| formula | case | functional | remark | adsorption energy (negative if bound) [eV] |
|---|---|---|---|---|
| EtCOOH adsorbed on α-cristobalite SiO2(101) with 2.4 OSiMe3 and 2.4 OH per nm² | undissociated, 0.61 molecules/nm² | r2SCAN+rVV10 | not checked against measurements; distant slab atoms move, so it may depend on the cell's size; one of several forms of this termination; at best metastable, as a reacted form is lower in r2SCAN+rVV10 | -0.86 |
| SiH4 on OH/H-terminated Si(100)-(2×1), one of each per dimer, with the OH groups all on one side of the dimer row | undissociated, 0.85 molecules/nm² | CCSD(T)-corrected RPA+rSE//r2SCAN+rVV10 | not checked against measurements | -0.25 |